Simulation summary

Hf3 O8 Zr1 (space group No. 121), neutral Hf monovacancy (VHf) (site 1 of 2), 24-atom cell / DFT-r2SCAN (remark: doubtful: the result may have an error that comes from the set-up or the analysis) / mean outward shift of the defect site's first shell of neighbours 0.043 Å
Au1 Nb4 (space group No. 12), (001)-oriented surface, 10.8 Å film / DFT (LDA) / work function 3.70 eV
Au1 H2 Li1 (space group No. 166), (11-20)-oriented surface, 7.8 Å film / DFT-r2SCAN / ionization potential 4.92 eV
Cr2 Mn1 Se4 (space group No. 2), neutral Se interstitial (Se_i), 28-atom cell, from the pure elements / DFT (LDA) (remark: doubtful: it includes the strain energy of another functional's geometry) / formation energy 2.71 eV
Hg2Zn3Se3Te2 (space group Cm), (010) surface, 6.3 Å film / DFT-PBEsol / calculated band gap 1.27 eV
Br3 Cs1 Mg1 (space group No. 194), neutral Mg monovacancy (VMg), 30-atom cell, from the pure elements / GAM / formation energy 5.24 eV
Nb5 W1 (space group No. 65), neutral Nb monovacancy (VNb) (next to 4 Nb and 4 W), 24-atom cell, W-rich / DFT-HSE06 (remark: doubtful: it includes the strain energy of another functional's geometry) / formation energy 4.05 eV
C1 Hf1 Te1 Zr1 (space group No. 164), neutral C monovacancy (VC) (next to 6 Zr), 32-atom cell, from the pure elements / optB88-vdW (remark: doubtful: it includes the strain energy of another functional's geometry) / formation energy 3.28 eV